First-principles data

With Tersoff (force field), we obtain for 4H-Ge in P63/mmc (-1.2% biaxial strain in the (0001) plane) an energy difference ΔE with respect to the unstrained lattice of 3.827 meV per atom and a mean in-plane stress σ$_∥$ (positive = tensile) of -2.304 GPa.
Calculations on InGaAlN3 in Cc (+1.2% biaxial strain in the (100) plane) with PET-OMAD-S (machine-learned potential) yield an energy difference ΔE with respect to the unstrained lattice of 3.412 meV per atom and a mean in-plane stress σ$_∥$ (positive = tensile) of 3.702 GPa.
With GFN1-xTB (tight binding), we obtain for boron nitride in P$\bar{6}$m2 (+2% biaxial strain in the (0001) plane) an energy difference ΔE with respect to the unstrained lattice of 23.42 meV per atom and a mean in-plane stress σ$_∥$ (positive = tensile) of 19.39 GPa.
With GGA-PBEsol, we obtain for M'-YTaO4 in P2/c (-2.25% biaxial strain in the (001) plane) an energy difference ΔE with respect to the unstrained lattice of 11.98 meV per atom and a mean in-plane stress σ$_∥$ (positive = tensile) of -7.016 GPa.
With MACE-MPA-0+D3(BJ) (machine-learned potential), we obtain for Zn$_2$GaAl$_3$O$_8$ in Cm (-0.75% biaxial strain in the (001) plane) an energy difference ΔE with respect to the unstrained lattice of 0.899 meV per atom and a mean in-plane stress σ$_∥$ (positive = tensile) of -1.888 GPa.
Calculations on Ir$_3$Co in Cmmm (+1.5% biaxial strain in the (001) plane) with PET-OMat-S (machine-learned potential) yield an energy difference ΔE with respect to the unstrained lattice of 10.11 meV per atom and a mean in-plane stress σ$_∥$ (positive = tensile) of 7.700 GPa.
Calculations on C14 Laves phase TiFe$_2$ (+2% biaxial strain in the (11-20) plane) with GGA-PBEsol (remark: doubtful) yield an energy difference ΔE with respect to the unstrained lattice of 9.318 meV per atom.
With GGA-PBE, we obtain for WAl$_4$ in Cm (+0.5% biaxial strain in the (010) plane) an energy difference ΔE with respect to the unstrained lattice of 0.616 meV per atom and a mean in-plane stress σ$_∥$ (positive = tensile) of 1.261 GPa.
With rigid-ion Morse (force field), we obtain for CrFeO$_3$ in R$\bar{3}$ (-1.2% uniaxial strain along [0001]) an energy difference ΔE with respect to the unstrained lattice of 1.103 meV per atom and a uniaxial tensile stress (negative in compression) of -3.009 GPa.
Calculations on BaTiO3 in C2221 (+2.4% biaxial strain in the (001) plane, other dimensions held) with rigid-ion Morse (force field) (remark: doubtful) yield an energy difference ΔE with respect to the unstrained lattice of 15.55 meV per atom and a mean in-plane stress σ$_∥$ (positive = tensile) of 7.364 GPa.
Calculations on wurtzite CdS in P63mc (+2% biaxial strain in the (10-10) plane) with Stillinger-Weber (force field) yield an energy difference ΔE with respect to the unstrained lattice of 8.022 meV per atom and a mean in-plane stress σ$_∥$ (positive = tensile) of 2.523 GPa.
With GFN1-xTB (tight binding), we obtain for ordered GaP$_{0.6}$As$_{0.4}$ in R3m (-1.5% biaxial strain in the (0001) plane) an energy difference ΔE with respect to the unstrained lattice of 4.673 meV per atom and a mean in-plane stress σ$_∥$ (positive = tensile) of -2.228 GPa.
Calculations on ZrNiSi$_2$ in Pmn2$_1$ (-1% biaxial strain in the (010) plane) with MACE-MPA-0 (machine-learned potential) yield an energy difference ΔE with respect to the unstrained lattice of 2.052 meV per atom and a mean in-plane stress σ$_∥$ (positive = tensile) of -2.322 GPa.
Calculations on YScGaN$_3$ in Cm (+1.5% biaxial strain in the (001) plane) with PET-MAD-S 1.6+D3(BJ) (machine-learned potential) yield an energy difference ΔE with respect to the unstrained lattice of 6.048 meV per atom and a mean in-plane stress σ$_∥$ (positive = tensile) of 5.291 GPa.
Calculations on In$_3$GaSe$_3$S in P3m1 (+1% biaxial strain in the (0001) plane) with MACE-MPA-0+D3(BJ) (machine-learned potential) yield an energy difference ΔE with respect to the unstrained lattice of 1.682 meV per atom and a mean in-plane stress σ$_∥$ (positive = tensile) of 0.931 GPa.
Calculations on fluorite cadmium difluoride (-1.2% biaxial strain in the (001) plane) with WC (remark: doubtful: it includes the strain energy of another functional's geometry) yield an energy difference ΔE with respect to the unstrained lattice of 2.251 meV per atom.
With MACE-MPA-0 (machine-learned potential), we obtain for Ni$_2$MnGa in I4/mmm (+1.5% uniaxial strain along [100]) an energy difference ΔE with respect to the unstrained lattice of 0.774 meV per atom and a uniaxial tensile stress (negative in compression) of 1.317 GPa.
With PET-OMat-S (machine-learned potential), we obtain for GeSi3O8 in P2/m (+1% biaxial strain in the (001) plane) an energy difference ΔE with respect to the unstrained lattice of 2.735 meV per atom and a mean in-plane stress σ$_∥$ (positive = tensile) of 5.112 GPa.
Calculations on Bi$_8$Te$_9$ in R$\bar{3}$m (+2.25% biaxial strain in the (0001) plane, other dimensions held) with PET-MAD-S 1.6+D3(BJ) (machine-learned potential) yield an energy difference ΔE with respect to the unstrained lattice of 7.915 meV per atom and a mean in-plane stress σ$_∥$ (positive = tensile) of 1.532 GPa.
Calculations on ordered NbAs$_{0.25}$P$_{0.75}$ in C2 (+4.5% shear strain between [001] and [010]) with r²SCAN yield an energy difference ΔE with respect to the unstrained lattice of 10.85 meV per atom and a τ of 4.806 GPa.
With GGA-PBEsol, we obtain for NaLiNb$_2$O$_6$ in R3 (+2% biaxial strain in the (11-20) plane, other dimensions held) an energy difference ΔE with respect to the unstrained lattice of 6.119 meV per atom and a mean in-plane stress σ$_∥$ (positive = tensile) of 4.301 GPa.
Calculations on Ga3AlN2As2 in Cmm2 (-2% biaxial strain in the (001) plane) with MACE-MPA-0 (machine-learned potential) (remark: doubtful: it relaxed to a cell whose proportions differ from the given one's by over 8%) yield an energy difference ΔE with respect to the unstrained lattice of 3.363 meV per atom and a mean in-plane stress σ$_∥$ (positive = tensile) of -1.637 GPa.
With PET-MAD-S 1.6 (machine-learned potential), we obtain for ordered K$_{0.6}$Na$_{0.4}$Cl in Immm (-0.5% uniaxial strain along [010]) an energy difference ΔE with respect to the unstrained lattice of 0.097 meV per atom and a uniaxial tensile stress (negative in compression) of -0.236 GPa.
With SevenNet-0 (machine-learned potential), we obtain for open-framework elemental silicon (Si24) in Cmcm (+1.5% biaxial strain in the (100) plane) an energy difference ΔE with respect to the unstrained lattice of 3.825 meV per atom and a mean in-plane stress σ$_∥$ (positive = tensile) of 1.832 GPa.
Calculations on CdZn$_3$Se$_3$Te in Cm (-3.6% uniaxial strain along [010]) with GGA-PBEsol yield an energy difference ΔE with respect to the unstrained lattice of 6.972 meV per atom and a uniaxial tensile stress (negative in compression) of -2.427 GPa.
With GGA-PBE, we obtain for ordered Si$_{0.5}$Sn$_{0.5}$ in P3m1 (-1% biaxial strain in the (0001) plane) an energy difference ΔE with respect to the unstrained lattice of 2.423 meV per atom and a mean in-plane stress σ$_∥$ (positive = tensile) of -1.411 GPa.
With LDA, we obtain for In2O2ClBr in Pmm2 (+1.5% shear strain between [100] and [001]) an energy difference ΔE with respect to the unstrained lattice of 0.214 meV per atom and a τ of 0.229 GPa.
With PET-OMAD-S (machine-learned potential), we obtain for In$_2$GaPSb$_2$ in I$\bar{4}$m2 (+2% uniaxial strain along [001], other dimensions held) an energy difference ΔE with respect to the unstrained lattice of 2.567 meV per atom and a uniaxial tensile stress (negative in compression) of 1.395 GPa.
Calculations on Mg$_3$Zn$_5$S$_7$Se in P3m1 (-1% biaxial strain in the (11-20) plane) with GGA-PBEsol yield an energy difference ΔE with respect to the unstrained lattice of 1.544 meV per atom and a mean in-plane stress σ$_∥$ (positive = tensile) of -1.087 GPa.
With r²SCAN, we obtain for rocksalt magnesium monoxide (+1.5% biaxial strain in the (111) plane) an energy difference ΔE with respect to the unstrained lattice of 5.264 meV per atom and a mean in-plane stress σ$_∥$ (positive = tensile) of 5.893 GPa.
Calculations on TiWO$_5$ in Amm2 (-1.2% biaxial strain in the (001) plane) with r²SCAN yield an energy difference ΔE with respect to the unstrained lattice of 6.794 meV per atom and a mean in-plane stress σ$_∥$ (positive = tensile) of -6.736 GPa.
Calculations on a 2D slab of ordered In$_{0.75}$Ga$_{0.25}$Se (+4.8% uniaxial strain in its plane, at right angles to a shortest lattice vector, other dimensions held) with PET-OMat-S (machine-learned potential) yield an energy difference ΔE with respect to the unstrained lattice of 12.26 meV per atom and an in-plane uniaxial stress (+ tensile, − compressive) of 2.257 N/m.